First-principles data

Task: estimate the r2SCAN result for recoil-free γ-ray resonance absorption by osmium-189 in cubic PuOs$_{2}$ (Fd$\bar{3}$m).
Answer: quadrupole coupling (Os) -19.63 mm/s, field gradient Vzz (Os) -27.6 ×10²¹ V/m² and field gradient's asymmetry (Os) 0.00

Q: What does r2SCAN+rVV10 give for Cd(0001)/TiO$_{2}$(110) (rutile type) (remark: this method failed a lab check: a work of adhesion's change between two substrates)?
A: The work of separation is 0.59 J/m², the work of adhesion (at most twice the metal's surface energy) is 0.59 J/m² and the contact angle is 73 degrees.

Task: estimate the r2SCAN with HSE06 band edges result for an O-on-F antisite in titanite-type CaAlSiO$_{4}$F.
Answer: transition level above valence band (0/-1) 1.90 eV and transition level below conduction band (0/-1) 5.37 eV

Task: estimate the r2SCAN shifted to the HSE06 gap result for monoclinic Na$_{4}$AgPd$_{3}$O$_{8}$ (C2/m).
Answer: direct absorption at 589 nm 19 per μm

Q: What does HSE06 give for a N vacancy in amorphous Si$_{3}$N$_{4}$ (site-to-site average) (remark: this method missed its lab check in oxides; a learned potential made the glass)?
A: The vertical level above valence band (charge 0 to +1) is 0.83 eV, the vertical level below conduction band (charge 0 to +1) is 3.38 eV, the vertical level above valence band (charge 0 to -1) is 3.48 eV and the vertical level below conduction band (charge 0 to -1) is 0.73 eV.

Q: What does r2SCAN+rVV10 give for tetragonal MgGeAs$_{2}$(001) on top of cubic InAs(100) (remark: not checked against measurements)?
A: The valence offset (film less substrate) is -0.22 eV.

Q: What does HSE06+SOC give for holes in PbPdF4 (I4/mcm)?
A: The Seebeck coefficient at 300 K (doping 1e+21 per cm³) is 27 μV/K.

Q: What does HSE06 give for In vacancy in InAl3As4 (P-43m)?
A: The transition level above valence band (-1/-2) is 0.98 eV, the transition level below conduction band (-1/-2) is 1.19 eV, the transition level above valence band (-2/-3) is 1.36 eV and the transition level below conduction band (-2/-3) is 0.82 eV.